DFT results

RPBE on rescaled r2SCAN geometries gives the H-P pair (interstitial H and P on Cu's site) in Cu [Fm-3m] (108-site supercell, 3.16 Å apart, sharing 3 host neighbours, H beside 6 Cu) (remark: not checked against measurements) an E_bind (> 0 attractive, < 0 repulsive) of 0.005 eV.